DFT results

According to r2SCAN+rVV10, Cd$_{4}$SeTe$_{3}$ [P$\bar{4}$3m] has a mean linear thermal expansion (100 K) of 1.9 ppm/K, a mean linear thermal expansion (200 K) of 4.0 ppm/K, a mean linear thermal expansion (300 K) of 4.4 ppm/K, a mean linear thermal expansion (400 K) of 4.6 ppm/K, a mean linear thermal expansion (500 K) of 4.7 ppm/K and a mean linear thermal expansion (700 K) of 4.7 ppm/K.
At the r2SCAN and r2SCAN+rVV10 level, HfS$_{6}$Zr [Pm] shows a largest Pockels coefficient of 1.43 pm/V, a largest n3r of 17.5 pm/V and a largest n3r over the permittivity along the field of 2.97 pm/V.
At the DFT (r2SCAN) level, Na$_{6}$S$_{4}$Zn [P6$_{3}$mc] shows a theoretical non-polar reference's band gap of 2.19 eV.
At the DFT (r2SCAN) level, LuO$_{3}$Sc [P6$_{3}$cm] shows a powder d of 0.54 pm/V, a largest d with pump and harmonic polarised alike of 1.10 pm/V and a Miller ratio of 0.019 pm/V.